Computed values

When monoclinic FeCoRhSbAs4 [Cc, No. 9] is calculated with r2SCAN+rVV10, the mean atomic volume is 17 Å³ per atom.

When trigonal K3Rh2 [P3, No. 143] is calculated with r2SCAN meta-GGA, the mean atomic volume is 50 Å³ per atom.

We ran r2SCAN+rVV10 on monoclinic BiPtAlSe4 [P21/m, No. 11] and found that its mean atomic volume is 27 Å³ per atom.

When monoclinic CoSnSi2 [P21/c, No. 14] is calculated with r2SCAN meta-GGA, the mean atomic volume is 17 Å³ per atom.